crystal & space group & system & functional & remark & calculated electronic band gap [eV] & experimental value \\
\hline
rhombohedral IGZO(11-20) & #160 & film 8.4 angstroms in thickness & PBE0+D4 & doubtful: the cell's symmetry or starting geometry may have kept it from a lower structure & 3.6 & bulk InGaZnO4 (phase not stated): band gap = 3.4 eV \\
cristobalite-type germanium dioxide(001) & #92 & film 7.3 angstroms in thickness & HSE03 & - & 3.5 & bulk GeO2 (rutile, P42/mnm): band gap = 4.6 eV \\
α-alumina & - & - & PBEsol+D3(BJ) & - & 6.1 & band gap = 8.7 eV (α, single crystal) \\
monoclinic AlScY2N4 & #10 & - & r2SCAN0 & - & 2.3 & - \\
anti-Ruddlesden-Popper Ca4P2O & - & - & hybrid DFT (HSE06) & - & 2.0 & - \\
ordered TiS0.5Te1.5 & - & two-dimensional structure & DFT (PBE) & - & 0.0 & - \\
galena (PbS) & Fm-3m & - & DFT (PBEsol) & - & 0.3 & band gap = 0.41 eV (bulk) \\
tetragonal scandium tantalate & #109 & - & SCAN & - & 3.7 & - \\